DFT-r2SCAN run on alpha-quartz SiO2 (P3221), C on O's site next to S on O's site, charge 0, C1 symmetry finished: bond length r(C–S) in the defect centre = 1.783 Å, net μ_spin = 0 μB